DFT results

amorphous InGaZnO4, O atom (bonded to 1 In, 1 Ga and 1 Zn; 2.91 Å from the defect) at interstitial H (charge -1; as H on metal; nearest metals Zn at 1.7 Å, In at 1.9 Å, Zn at 2.6 Å, Zn at 3.4 Å and Ga at 3.4 Å); LAK on r²SCAN geometries (remark: such values missed their lab check; a learned potential made the glass; usually not the lowest form at this charge); quadrupole coupling C_Q of ¹⁷O: 3.81 MHz